{"compound": "entrance-channel complex of the gas-phase GaF3 + H2O2 → Ga(OOH)F2 + HF protolysis", "system": "singlet", "method": "ωB97X-D3(BJ)", "length of the Ga–F bond that is cleaved in the reaction [Å]": 1.78, "Mayer bond order of the Ga–F bond broken in the reaction": 0.89, "length of the H–O bond that is cleaved in the reaction [Å]": 0.99, "Mayer bond order of the H–O bond broken in the reaction": 0.92, "d(Ga–O) for the bond formed by the reaction [Å]": 2.06, "Ga-O MBO (bond formed on reaction)": 0.47}
{"compound": "transition structure for formation of Ti(CH3)F3 and Ga(CH3)2F via gas-phase ligand exchange of TiF4 with Ga(CH3)3", "system": "singlet path, step 1 of 2", "method": "ωB97X-D3(BJ)", "d(Ga–F) for the bond formed by the reaction [Å]": 1.97, "Ga-F MBO (bond formed on reaction)": 0.38}